First-principles data

compound	space group	case	method	remark	result
Sc3CuZn3Si2	P-62m	-	PET-MAD-S 1.6 (machine-learned potential)	-	heat of formation -0.6 eV/atom
AgInSiSe$_4$	#82	-	DFT-r2SCAN	-	m$_e$* 0.20 m₀
In4AlP4As	Imm2	-	DFT-r2SCAN	-	heat of formation -0.4 eV/atom
GaAlPBi	#25	-	PET-MAD-S 1.6 (machine-learned potential)	-	heat of formation -0.2 eV/atom
Ge2Sn3	R3m	-	PET-OMAD-S (machine-learned potential)	-	min. optical phonon freq. at Γ (imag. as negative) 26.79 cm^-1
ordered Fe$_3$Sn$_{0.5}$Ge$_{0.5}$	#123	-	DFT-PBEsol	-	v$_t$ (polycrystal) 2.726 km/s; elastic Debye temperature θ$_D$ 395.4 K
yttrium scandium indium nitride Y$_3$Sc$_2$InN$_6$	#12	+1.2% uniaxial strain along [010]	DFT-r2SCAN	doubtful	average high-frequency dielectric constant 8.643; direction-averaged n(0) 2.940
InB$_3$P$_3$As	#156	-	DFT-HSE06	-	heat of formation 0.0 eV/atom
Ba$_3$BrCl$_5$	#38	-	DFT-r2SCAN	without LO-TO splitting	highest-frequency Γ mode without LO–TO splitting 208 cm^-1
silver boride Ag$_3$B	#182	on the lattice of Pd3B	SCAN	-	N(E) within ~0.2 eV of E$_F$ 0.169 states/eV per atom
MgZnS2	P3m1	at 2 GPa	PBEsol+D3(BJ)	-	V/N 20 A^3/atom
ReAlGe	P4/nmm	-	DFT-HSE06	-	theoretical band gap 0.8 eV